Computed values

| crystal | case | method | remark | quadrupole coupling C_Q of ⁶⁷Zn [MHz] |
|---|---|---|---|---|
| a-InGaZnO4 cooled at a rate of 270 × 10¹² K/s | Zn atom (bonded to 4 O; to 5 O without the defect; 3.04 Å from the defect) at an O vacancy holding two H (charge 0; as two H on metals; the missing O was bonded to 1 In, 1 Ga and 2 Zn; nearest metals Ga at 1.9 Å, Zn at 2.1 Å, Zn at 3.1 Å, In at 3.3 Å and In at 3.4 Å) | HSE06 on r2SCAN geometries | such values missed their lab check; a learned potential made the glass; includes a lasting rearrangement of the glass | 6.3 |